Calculated properties

Compound & System & Method & Remark & Adsorption energy difference from the bare surface (positive if weaker) [eV] \\
\hline
CH$_3$CHOH on Mo(110) with 10.7 preadsorbed CO per nm² & 1.12 nm² cell & r2SCAN+rVV10//rev-vdW-DF2 & the same calculation in rev-vdW-DF2 missed its lab check on clean surfaces; includes a transfer of charge that depends on the cell, and is probably overstated; it binds differently on the clean surface & 0.83 \\